First-principles data

Formula; System; Functional; Remark; Solute-to-nearest-Cu distance for the Hf solute [Å]; Solute-to-nearest-Ti distance for the Hf solute [Å]; Bader charge of the Hf solute [e]; Hirshfeld-partitioned magnetic moment of solute Hf [μ_B]; Hf solute Voronoi volume [Å3]
interfacial Hf in the Cu(111)/Ti-TiN(111) coincidence interface (Ti-terminated TiN); preferred site, area per solute 0.66 nm², surface cell ratio 4:3, relative rotation 30°, residual TiN strain -2.4% / -2.4%; DFT-r2SCAN; an idealized interface, with no sites tried inside the TiN; 2.55; 2.64; 1.17; 0.00; 13.9